Simulation summary

At the PBE level, the niobium titanium oxide NbTi₃O₈ (C2/m) shows a net moment of 0.04 μB per atom.
According to r2SCAN+rVV10, IrMn (Cmmm) (remark: not the ground state) has a net moment of 2.10 μB per atom.
As measured, GdCo4B (P6/mmm) has a saturation moment per atom of 0.542 μB (CeCo4B type, 4.2 K). At the PBE+U level, the gadolinium cobalt boride GdCo₄B (P6/mmm) shows a net moment of 0.54 μB per atom.
At the PBE level, the iron cobalt boride FeCoB₂ (Pmc2₁) shows a net moment of 0.27 μB per atom.
According to PBE+U, the rubidium potassium chromium oxide RbK₂CrO₃ (C2/m) has a net moment of 0.00 μB per atom.
At the PBEsol level, the silver copper manganese antimonide AgCuMn₂Sb₂ (P-4m2) shows a net moment of 0.00 μB per atom.
At the PBEsol level, a sheet of NiO (-1.2% uniaxial strain in its plane, at right angles to a shortest lattice vector) shows a net moment of 0.52 μB per atom.
At the r2SCAN level, Bi2MnFeO6 (R3) shows a net moment of 0.10 μB per atom.